MnTiS2 [P-6m2]; r2SCAN meta-GGA; ΔEf: -1.24 eV/atom
Mg₆GeO₈ [Fm3̄m, #225]; r2SCAN meta-GGA; ΔEf: -2.77 eV/atom
Zn₂GaO₂N [Cmc2₁, #36], temperature: 300; r2SCAN meta-GGA; lattice thermal conductivity along [001] at room temperature obtained by solving the BTE with r2SCAN force constants: 38.75 W/mK
Tl₂PdAs₄Se₈ [P1̄, #2]; r2SCAN+rVV10; net magnetization: 0.00 μB per atom
rhombohedral BiAlO₃; r2SCAN meta-GGA; V/N: 11.1 Å3/atom
Sr₁₁O₈ [R3̄m, #166]; r2SCAN+rVV10; V/N: 21.4 Å3/atom
α-VIr (201); r2SCAN meta-GGA; surface formation energy: 2.95 J/m^2
BeZrN₂ [I4̄2d, #122], temperature: 300; Boltzmann equation in PET-MAD, on a structure that the potential relaxed and DFT didn't; relative coherence contribution to the lattice thermal conductivity at room temperature (BTE, machine-learned potential): 5.40 %; 4-phonon scattering normalised by total scattering for heat-transporting modes at room temperature (phonon Boltzmann equation, MLFF): 2.7 %; phonon mean free path at which the normalized cumulative κL reaches 0.5 (BTE with an MLFF, T = 300 K): 13.5 nm; lattice thermal conductivity along the a axis at room temperature from the Boltzmann transport equation with a machine learning interatomic potential: 6.15 W/mK; κL along b at room temperature (BTE, MLIP): 6.15 W/mK; κL,c(300 K) from MLIP + phonon BTE: 5.54 W/mK
PdPo₇O₁₆ [C2, #5], temperature: 300; r2SCAN meta-GGA; lattice thermal conductivity along [001] at room temperature obtained by solving the BTE with r2SCAN force constants: 1.52 W/mK
KTlGa₂Te₃ (001) [C2/m, #12]; r2SCAN+rVV10 (remark: may be polar); surface formation energy: 0.57 J/m^2
Zn₄Sn₂SeS₃Cl₈ [P2/c, #13]; HSE06 hybrid DFT; calculated band gap with SOC: 2.30 eV
TbOs₄B₄ [P4₂/n, #86]; r2SCAN+rVV10; compression modulus: 281 GPa